Within DD-PBE0, an O vacancy with two H inside, in amorphous InGaO (cation ratio In:Ga = 1:1) (averaged over sites) (remark: a learned potential made the glass; not checked against measurements) is found to have a minimum single-hop activation energy for 2 M–H → M–H + OH (q = 0) of 1.38 eV and an easiest single-hop barrier for hydrogen migration among the metal cations, charge state 0 of 1.18 eV. one H substituting for O in amorphous In-Ga-Zn oxide (In:Ga:Zn = 5:1:3) (averaged over sites) was studied in DFT-HSE06 (remark: a learned potential made the glass; not checked against measurements; in r2SCAN it would probably ionise first at some sites), where its easiest single-hop barrier for hydrogen migration among the metal cations, charge state +1 equals 1.79 eV and its lowest E_b, metal-bound H → OH, single hop, charge +1 equals 1.31 eV. Within DD-PBE0, an interstitial H2 molecule in amorphous In-Ga-Zn oxide (In:Ga:Zn = 2:3:1) (mean over sites beside voids) (remark: a learned potential made the glass; not checked against measurements) is found to have a minimum ΔE‡ for H2 → M–H + OH in one hop (charge state 0) of 0.63 eV and a minimum activation energy for a single H2 diffusion jump in the 0 charge state of 1.01 eV. Within DD-PBE0, an O vacancy in amorphous Ga-Zn oxide (Ga:Zn = 1:1) (mean over sites) (remark: a learned potential made the glass; not checked against measurements; in r2SCAN it would probably ionise first at most sites; a larger cell would probably lower r2SCAN's barrier at some sites) is found to have a lowest single-hop barrier, charge 0, vacancy moving of 1.87 eV.